Simulation summary

At the HSE level, vanadium on In's site in free-standing monolayer InSe (remark: a charge is only barely stable; such values missed their lab check) shows an ε(+/0) − E_v of 0.04 eV, a donor ionization energy (+/0) of 2.23 eV and a vacuum-referenced (+1/0) charge transition level of -6.40 eV.

According to HSE, interstitial H in cubic Sc2O3 (Ia-3) (net spin 0 μB at charge +1 and 1 μB at charge 0) (remark: one charge is never the lowest (negative U)) has an ε(+/0) − E_v of 5.40 eV and a donor ionization energy (+/0) of 0.31 eV.

At the DD-RSH-CAM level, sodium on the aluminum site in monoclinic ordered Ga₀.₁₂₅Al₀.₈₇₅N (No. 8) (atomically ordered alloy, substitution at the 2a Wyckoff site, 4 neighbouring N atoms, average site–N distance 1.90 Å) shows an ε(+/0) − E_v of 1.49 eV, a donor ionization energy (+/0) of 4.50 eV, an acceptor ionization energy (0/-) of 1.94 eV and an E_c − ε(0/-) of 4.05 eV.

According to DD-RSH-CAM, tantalum on the aluminum site in cubic ordered In₀.₂₅Al₀.₇₅As (No. 215) (alloy with an ordered atomic arrangement) (remark: spin-orbit coupling matters here, and is left out; less sure for a partly filled d or f shell; a charge may not be stable) has an acceptor ionization energy (0/-) of 2.18 eV and an E_c − ε(0/-) of 0.07 eV.

At the r²SCAN level, a defect pair of zinc on the aluminum site and fluorine on the oxygen site in alpha-Al₂O₃ (No. 167) (lowest-energy structure taken separately for each charge) (remark: its two charges lie on unlike sites or axes; not checked against measurements) shows an ε(0/2-) − E_v of 6.71 eV, a pressure coefficient of ε(0/-2) − E_V of 19 meV/GPa and a ∂(E_CBM − ε(0/-2))/∂P of 31 meV/GPa.

At the HSE level, Zr on Ca's site in CaF2 (Fm-3m) (remark: less sure for a partly filled d or f shell; the host's gap may be too narrow) shows an ε(0/2-) − E_v of 9.06 eV and an E_c − ε(0/2-) of 0.38 eV.

At the DD-r2SCAN level, a defect pair of zirconium on the silicon site and aluminum on the silicon site in α-quartz SiO₂ (No. 154) (total spin moment of 2 μB in the +1 charge state and 1 μB in the 0 charge state, with a metastable structure in the +1 charge state) (remark: the same atoms are lower as another defect) shows an ε(+/0) − E_v of 1.75 eV and a donor ionization energy (+/0) of 8.83 eV.

At the HSE level, gold on the hafnium site in ordered Hf₀.₅Zr₀.₅O₂ (No. 7) (net magnetization 0 μB (q = -1), 1 μB (q = -2)) shows an ε(-/2-) − E_v of 2.97 eV and an E_c − ε(-/2-) of 2.65 eV.

According to DD-RSH-CAM, interstitial palladium in 1T-HfS₂ (No. 164) (remark: a lower state may be missing; less sure for a partly filled d or f shell; this method missed its lab check) has an ε(2+/+) − E_v of 0.75 eV, an E_c − ε(2+/+) of 1.32 eV, an ε(+/0) − E_v of 1.10 eV and a donor ionization energy (+/0) of 0.97 eV.

At the G0W0@r2SCAN + r2SCAN relaxation energies level, interstitial platinum in cubic BN (No. 216) (remark: a lower state may be missing; the guest may have taken a host atom's site; not converged with the cell's size; spin-orbit coupling matters here, and is left out; less sure for a partly filled d or f shell; the host's gap may be too narrow; not checked against measurements) shows an ε(+/0) − E_v of 3.16 eV and an acceptor ionization energy (0/-) of 4.27 eV.

At the HSE level, interstitial argon in monoclinic As₂Se₃ (No. 14) (remark: the carriers may be the host's own; a lower state may be missing; this method missed its lab check) shows an ε(0/2-) − E_v of 1.71 eV and an E_c − ε(0/2-) of 0.33 eV.

At the r2SCAN+rVV10 on r2SCAN geometries level, an Fe atom dissolved interstitially in amorphous Al₂O₃ (ensemble mean over amorphous models, lowest-energy site in each) (remark: not checked against measurements; a learned potential made the glass) shows an ε(3+/2+) − E_v of 0.73 eV, an ε(2+/+) − E_v of 3.00 eV, an ε(+/0) − E_v of 3.67 eV and an acceptor ionization energy (0/-) of 3.74 eV.

According to DD-RSH-CAM, rhenium on the aluminum site in monoclinic ordered Sc₀.₁₂₅Al₀.₈₇₅N (No. 8) (atomically ordered alloy, substitution at the 2a Wyckoff site, 4 neighbouring N atoms, average site–N distance 1.91 Å) (remark: spin-orbit coupling matters here, and is left out; less sure for a partly filled d or f shell) has an acceptor ionization energy (0/-) of 4.57 eV, an E_c − ε(0/-) of 1.44 eV, an ε(-/2-) − E_v of 5.02 eV and an E_c − ε(-/2-) of 0.98 eV.

At the DD-r2SCAN level, As on Si's site next to interstitial Cl in diamond cubic Si (Fd-3m) (net spin 1 μB at charge +1 and 0 μB at charge 0, in a metastable form at charge +1) (remark: it has rearranged away from the named sites; one charge is never the lowest (negative U)) shows an ε(+/0) − E_v of 0.18 eV and a donor ionization energy (+/0) of 0.97 eV.

According to r²SCAN, an oxygen self-interstitial in MgO (magnesium oxide) (net magnetization 1 μB (q = +1), 0 μB (q = 0)) (remark: this method missed its lab check) has an ε(+/0) − E_v of 0.08 eV and a donor ionization energy (+/0) of 5.61 eV.

According to DD-r2SCAN, a defect pair of interstitial hydrogen and arsenic on the silicon site in 4H-SiC (No. 186) (cubic-like Si lattice site (k), N↑ − N↓ = 1 at charge +1 and 0 at charge 0 (moments in μB), local-minimum but not lowest-energy structure at charge +1) (remark: one charge is never the lowest (negative U)) has an ε(+/0) − E_v of 0.78 eV and a donor ionization energy (+/0) of 2.73 eV.

At the DD-r2SCAN level, a defect pair of silicon on the hafnium site and niobium on the hafnium site in monoclinic HfO₂ (No. 14) (total spin moment of 1 μB in the 0 charge state and 2 μB in the -1 charge state, with a metastable structure in the -1 charge state) shows an acceptor ionization energy (0/-) of 5.37 eV and an E_c − ε(0/-) of 1.21 eV.

According to HSE06 + a hydrogenic model with r2SCAN's band mass, germanium on the antimony site in tetragonal ordered Ga₀.₅Al₀.₅Sb (No. 115) (alloy with an ordered atomic arrangement) (remark: spin-orbit coupling matters here, and is left out; not checked against measurements) has an acceptor ionization energy (0/-) of 0.02 eV and an E_c − ε(0/-) of 1.07 eV.

At the DD-RSH-CAM level, vanadium (V, which isn't a vacancy) on Zn's site in ZnTe (F-43m) (remark: spin-orbit coupling matters here, and is left out; less sure for a partly filled d or f shell; this method missed its lab check) shows an ε(+/0) − E_v of 0.48 eV and a donor ionization energy (+/0) of 2.32 eV.

At the r2SCAN with HSE06 band edges level, barium on the boron site in cubic BAs (No. 216) (remark: not converged with the cell's size; this method missed its lab check) shows an ε(+/0) − E_v of 0.43 eV and a donor ionization energy (+/0) of 1.39 eV.

According to DD-r2SCAN, silver on the indium site in cubic In₂O₃ (In site, CN = 6 (O), d_avg = 2.18 Å, M = 1 μB (q = +1), 0 μB (q = 0), metastable at q = 0) has an ε(+/0) − E_v of 1.47 eV and a donor ionization energy (+/0) of 2.05 eV.

According to HISS, a substitutional indium atom in diamond (C) (net magnetization 2 μB (q = +1), 1 μB (q = 0)) (remark: this method missed its lab check) has an ε(+/0) − E_v of 0.92 eV and a donor ionization energy (+/0) of 5.10 eV.

At the DD-RSH-CAM level, Ir on Sr's site in cubic SrTiO3 (Pm-3m) (remark: spin-orbit coupling matters here, and is left out; less sure for a partly filled d or f shell; a charge may not be stable) shows an ε(+/0) − E_v of 2.92 eV, a donor ionization energy (+/0) of 1.35 eV, an acceptor ionization energy (0/-) of 2.98 eV and an E_c − ε(0/-) of 1.29 eV.

According to DD-r2SCAN, chromium on the germanium site in rutile GeO₂ (lowest-energy structure taken separately for each charge) (remark: not checked against measurements) has an acceptor ionization energy (0/-) of 1.88 eV, a pressure coefficient of ε(0/-1) − E_V of 19 meV/GPa and a ∂(E_CBM − ε(0/-1))/∂P of 33 meV/GPa.

According to r²SCAN, a defect pair of zinc on the gallium site and beryllium on the gallium site in GaN (gallium nitride) (net magnetization 1 μB (q = +1), 0 μB (q = 0)) (remark: one charge is never the lowest (negative U); this method missed its lab check) has an ε(+/0) − E_v of 0.06 eV and a donor ionization energy (+/0) of 2.31 eV.

According to HISS, magnesium on the copper site in cuprite (Cu₂O) (net magnetization 0 μB (q = +1), 1 μB (q = 0)) (remark: it has rearranged away from the named sites; this method missed its lab check) has an ε(+/0) − E_v of 2.14 eV and a donor ionization energy (+/0) of 0.71 eV.

According to PBEsol on r2SCAN geometries, an Mo atom dissolved interstitially in amorphous Sc₂O₃ (ensemble mean over amorphous models, lowest-energy site in each) (remark: not checked against measurements; a learned potential made the glass; charge or spin leaves the guest in some cells) has an ε(3+/+) − E_v of 3.13 eV and an ε(+/0) − E_v of 3.29 eV.

At the dielectric-dependent range-separated hybrid r2SCAN level, Te-site CH₂ substitutional in a freestanding trigonal-prismatic (2H) MoTe₂ monolayer (remark: such values missed their lab check) shows an acceptor ionization energy (0/-) of 1.62 eV, an E_c − ε(0/-) of 0.28 eV and a vacuum-referenced (0/-1) charge transition level of -3.78 eV.

At the r2SCAN+rVV10 with HSE06 band edges level, interstitial W in galena (PbS) (Fm-3m) (remark: a lower state may be missing; spin-orbit coupling matters here, and is left out; less sure for a partly filled d or f shell; a charge may not be stable; this method missed its lab check) shows an ε(5+/4+) − E_v of 0.13 eV and an E_c − ε(5+/4+) of 0.68 eV.

According to DD-r2SCAN, Ca on La's site next to interstitial H in rhombohedral LaAlO3 (R-3c) (in its lowest form at each charge) (remark: not checked against measurements) has an ε(+/0) − E_v of 0.58 eV.

According to r2SCAN+rVV10 on r2SCAN geometries, an extra Ag atom in porous OSG (SiCOH) with CH3:Si = 2:3 (ensemble mean over amorphous models, lowest-energy site in each) (remark: not checked against measurements; the glass is a bond-switching model; inside a band) has an ε(2+/+) − E_v of -0.70 eV.

According to HSEsol, a defect pair of fluorine on the oxygen site and calcium on the yttrium site in cubic Y₂O₃ (lowest-energy structure taken separately for each charge) (remark: not checked against measurements) has an ε(+/0) − E_v of 0.29 eV, a pressure coefficient of ε(+1/0) − E_V of -8 meV/GPa and a ∂(E_CBM − ε(+1/0))/∂P of 35 meV/GPa.